DFT results

1. ScZn2Zr [Fm-3m, #225], neutral point defect Zn_Sc, 32-site supercell: PBEsol electronic DOS in a window of about ±0.4 eV centered on the Fermi energy 0.768 states/eV per atom
2. Co5Ti3 [Cmmm, #65], point defect Hf_Ti (8-fold site), site fraction 1/12: PBEsol a-axis length 6.427 angstrom, b lattice parameter 7.652 angstrom, length of lattice vector c 3.878 angstrom, average distance from the dopant site to its 8 nearest neighbors 2.518 angstrom, relative variation of the volume per atom 1.413 %